Q: What does rev-vdW-DF2 give for the (001) surface of monoclinic TiVSi₄ (P2/c, #13) (11.5 Å slab)?
A: The work function Φ is 4.88 eV.

Task: estimate the DFT (PBEsol) result for a slab cut parallel to the (110) plane of Co (~9 Å thick, outermost Co replaced by Cu).
Answer: work function Φ 4.66 eV